{"formula": "titanium niobium telluride Ti2NbTe6", "sg": "C2/m, No. 12", "xc": "r2SCAN+rVV10", "calculated band gap [eV]": 0.00}
{"formula": "bismuth copper ruthenium oxide BiCuRuO5", "sg": "C2/c, No. 15", "xc": "HSE06 hybrid DFT", "calculated band gap [eV]": 0.45}
{"formula": "C5H5ClN4", "sg": "Cmce, No. 64", "xc": "HSE06 hybrid DFT", "calculated band gap [eV]": 3.90}
{"formula": "praseodymium silver antimonide PrAgSb2", "sg": "P4/nmm, No. 129", "xc": "r2SCAN+rVV10", "remark": "4f levels left out", "calculated band gap [eV]": 0.00}
{"formula": "NiAu6Zn2", "sg": "C2/m", "xc": "HSE06 hybrid DFT", "calculated band gap [eV]": 0.00}
{"formula": "AgW2O2F9", "sg": "P2/c", "xc": "HSE06 hybrid DFT", "calculated band gap [eV]": 4.80}
{"formula": "potassium scandium neptunium telluride K3ScNp2Te6", "sg": "C2/m, No. 12", "xc": "HSE06 hybrid DFT", "calculated band gap [eV]": 1.60}
{"formula": "rubidium yttrium uranium sulfide Rb3Y2US6", "sg": "C2/m, No. 12", "xc": "HSE06 hybrid DFT", "calculated band gap [eV]": 0.97}
{"formula": "intermetallic BaPd2In4", "sg": "Pnma, No. 62", "xc": "r2SCAN meta-GGA", "calculated band gap [eV]": 0.00}
{"formula": "lead(II) oxalate", "sg": "P-1, No. 2", "xc": "HSE06 hybrid DFT", "calculated band gap [eV]": 4.15}
{"formula": "bismuth rhodium titanium oxide BiRhTiO6", "sg": "P312, No. 149", "xc": "HSE06 hybrid DFT", "calculated band gap [eV]": 0.00}
{"formula": "AlBiSCl4", "sg": "I-4, No. 82", "xc": "HSE06 hybrid DFT", "calculated band gap [eV]": 3.78}
{"formula": "molybdenum tris(metaphosphate)", "sg": "Cc, No. 9", "xc": "HSE06 hybrid DFT", "calculated band gap [eV]": 4.03}
{"formula": "CrCsP2Se2S5", "sg": "C2, No. 5", "xc": "HSE06 hybrid DFT", "calculated band gap [eV]": 2.88}
{"formula": "LiMnO(AsO4)", "sg": "P-1", "xc": "HSE06 hybrid DFT", "calculated band gap [eV]": 2.76}
{"formula": "K4CaMn3F12", "sg": "Im-3m", "xc": "HSE06 hybrid DFT", "calculated band gap [eV]": 4.94}
{"formula": "cesium samarium thulium selenide Cs3Sm2TmSe6", "sg": "C2/m, No. 12", "xc": "HSE06 hybrid DFT", "remark": "4f levels left out", "calculated band gap [eV]": 2.56}
{"formula": "CHN5O3", "sg": "Cc, No. 9", "xc": "HSE06 hybrid DFT", "calculated band gap [eV]": 4.65}
{"formula": "sodium manganese chloride NaMnCl5", "sg": "C2/c, No. 15", "xc": "HSE06 hybrid DFT", "calculated band gap [eV]": 0.37}
{"formula": "CrNpO6H2", "sg": "P-1, No. 2", "xc": "HSE06 hybrid DFT", "calculated band gap [eV]": 1.92}
{"formula": "titanium iron antimonide Ti2Fe3Sb2", "sg": "R3m, No. 160", "xc": "HSE06 hybrid DFT", "calculated band gap [eV]": 0.00}
{"formula": "calcium titanium ruthenium oxide CaTiRuO6", "sg": "P-3, No. 147", "xc": "HSE06 hybrid DFT", "calculated band gap [eV]": 0.91}
{"formula": "gold indium gallium oxide Au2InGaO6", "sg": "C2/c, No. 15", "xc": "HSE06 hybrid DFT", "calculated band gap [eV]": 2.72}
{"formula": "strontium iridium germanide Sr3Ir2Ge3", "sg": "Cmcm, No. 63", "xc": "r2SCAN meta-GGA", "calculated band gap [eV]": 0.00}